Calculated properties

r2SCAN gives an In atom (bonded to 5 O; 3.96 Å from the defect) at an O vacancy (charge 0; the missing O was bonded to 2 In and 1 Ga; nearest metals Ga at 1.6 Å, In at 1.8 Å, In at 2.4 Å, Ga at 3.4 Å and In at 3.6 Å) in a-InGaZnO4 at a low density of 4.75 g/cm³ (remark: not checked against measurements; a learned potential made the glass; with the core hole its sign may differ) an In 1s binding energy shift without final-state effects, relative to the In average in the defect-free film of 0.01 eV and an initial-state chemical shift of the In 1s XPS binding energy from the same atom's defect-free value of -0.03 eV.